Crystal & Space group & Theory & Result \\
\hline
palladium telluride (Pd$_{7}$Te$_{3}$) & C2/m & DFT-r2SCAN & magnetic moment 0.00 μB per atom \\
CoRh2Zn & Fm-3m & OFR2 & volume 13.0 Å³ per atom \\
K2BaAu4 & Pmma & DFT-r2SCAN & formation energy -0.53 eV per atom \\
chalcopyrite ZnSiP2 & I-42d & HSE06 with spin-orbit coupling & excess of the least direct gap over the band gap by HSE06 with spin-orbit coupling 0.00 eV; narrowing of HSE06's band gap by spin-orbit coupling 0.01 eV \\